First-principles data

[G₀W₀@r²SCAN + r²SCAN relaxation energies] ordered Ga₀.₇₅Al₀.₂₅P in P4̄3m, Sr_{Ga}, an ordered alloy (remark: not converged with the cell's size; not checked against measurements): acceptor ionization energy (0/1-) = 0.65 eV
[G₀W₀@r²SCAN + r²SCAN relaxation energies] rutile GeO₂, Ir_{Ge} (remark: spin-orbit coupling matters here, and is left out; less sure for a partly filled d or f shell; the host's gap may be too narrow; not converged with the cell's size; not checked against measurements): acceptor ionization energy (0/1-) = 3.21 eV
[DD-PBE0 on r²SCAN geometries] an extra In atom in amorphous La2O3, mean over cells' lowest sites (remark: not checked against measurements; a learned potential made the glass; this method may prefer other sites): (3+/1+) defect level above the top of the valence band = 2.63 eV
[DD-r²SCAN] MgO in Fm-3m, Os on Mg's site, net spin 0 μB at charge 0 and 1 μB at charge -1: acceptor ionization energy (0/1-) = 7.59 eV, (0/1-) defect level below the bottom of the conduction band = 1.03 eV
[HISS] theta-Al₂O₃, Hf_{Al}, on the Al site with 6 O neighbours at a mean 1.93 Å, net spin 0 μB at charge +1 and 1 μB at charge 0 (remark: this method missed its lab check): (1+/0) defect level above the top of the valence band = 6.45 eV, donor ionization energy (1+/0) = 1.38 eV
[DD-r²SCAN] alpha-GaN, Sn_{Ga}-F_{N}, in its lowest form at each charge (remark: the pair may not be bound; its two charges lie on unlike sites or axes; not checked against measurements): (3+/1+) defect level above the top of the valence band = 1.46 eV, shift per unit pressure of the (+3/+1) defect level measured from the valence band edge, E_T − E_V = -11 meV/GPa, ∂(E_CBM − ε(+3/+1))/∂P = 48 meV/GPa
[DD-r²SCAN] C in Fd3̄m, S_{C}, net spin 1 μB at charge +1 and 0 μB at charge 0: (1+/0) defect level above the top of the valence band = 4.01 eV, donor ionization energy (1+/0) = 1.57 eV
[HSE06] MgZnO2 in Pmc21, interstitial Cu, an ordered alloy (remark: a lower state may be missing; less sure for a partly filled d or f shell; the host's gap may be too narrow; this method missed its lab check): (2+/1+) defect level above the top of the valence band = 1.00 eV, (2+/1+) defect level below the bottom of the conduction band = 2.87 eV